When hexagonal Sc5ZnIn3 [P63/mcm, No. 193] is calculated with r²SCAN, the states at the Fermi level is 0.78 per eV per atom.
We ran r²SCAN on rhombohedral Sr2Rh3Ir [R-3m, No. 166] and found that its states at the Fermi level is 0.78 per eV per atom.
We ran r²SCAN on tetragonal Ti5CoGa4 [P4/mmm, No. 123] and found that its states at the Fermi level is 0.62 per eV per atom.
When monoclinic Sr2Sn2As2P [C2/m, No. 12] is calculated with r²SCAN+rVV10, the states at the Fermi level is 0.20 per eV per atom.
We ran r²SCAN on monoclinic CoNiPd4 [C2/m, No. 12] and found that its states at the Fermi level is 0.62 per eV per atom.
When cubic NiRhCuAl [F-43m, No. 216] is calculated with r²SCAN, the states at the Fermi level is 0.34 per eV per atom.
When La5RhZn4 [P4/mmm] is calculated with r²SCAN, the states at the Fermi level is 0.88 per eV per atom.
We ran r²SCAN on Na4Np3ZrS8 [R-3m] and found that its states at the Fermi level is 0.17 per eV per atom.
When tetragonal Y5Rh2Ga [I4/mcm, No. 140] is calculated with r²SCAN, the states at the Fermi level is 0.83 per eV per atom.
We ran r²SCAN on monoclinic Sr2Ru2Ga2C [C2/m, No. 12] and found that its states at the Fermi level is 0.61 per eV per atom.
When ZrNbIn2 [P4/mmm] is calculated with r²SCAN, the states at the Fermi level is 0.43 per eV per atom.
When triclinic ordered NiGe0.125Si0.875 [P-1, No. 2] is calculated with r²SCAN, the states at the Fermi level is 0.26 per eV per atom.
When tetragonal Nd2Ni2Cd [P4/mbm, No. 127] is calculated with r²SCAN, the states at the Fermi level is 0.63 per eV per atom.
When orthorhombic Sr2Mg3 [Cmce, No. 64] is calculated with r²SCAN, the states at the Fermi level is 0.74 per eV per atom.
We ran r²SCAN on HfVCu2Ge4 [P4mm] and found that its states at the Fermi level is 0.21 per eV per atom.
We ran r²SCAN on orthorhombic Cu5AgZn2 [Amm2, No. 38] and found that its states at the Fermi level is 0.25 per eV per atom.
We ran r²SCAN on triclinic NiPd2Zn9 [P-1, No. 2] and found that its states at the Fermi level is 0.28 per eV per atom.
We ran r²SCAN on tetragonal Sc4FePt3 [P4/mmm, No. 123] and found that its states at the Fermi level is 0.68 per eV per atom.
We ran r²SCAN on orthorhombic EuIrGa2 [Cmcm, No. 63] and found that its states at the Fermi level is 0.76 per eV per atom.
We ran r²SCAN on Cr2Ni9Sn [P4/mmm] and found that its states at the Fermi level is 0.97 per eV per atom.
We ran r²SCAN on NbV2B4 [Immm] and found that its states at the Fermi level is 0.37 per eV per atom.
When Ca2In6Ga [Cmmm] is calculated with r²SCAN, the states at the Fermi level is 0.45 per eV per atom.
When trigonal Ti10Sn6Sb [P-31m, No. 162] is calculated with r²SCAN, the states at the Fermi level is 0.56 per eV per atom.
When hexagonal ZrTiCSe [P-6m2, No. 187] is calculated with r²SCAN, the states at the Fermi level is 0.23 per eV per atom.